r2SCAN meta-GGA gives triclinic europium tantalum sulfide (EuTa₂S₆) (P1̄, #2) a formation energy of -1.4 eV/atom.
r2SCAN meta-GGA gives Pt3AlO2 (P3m1) a formation energy of -1.4 eV/atom.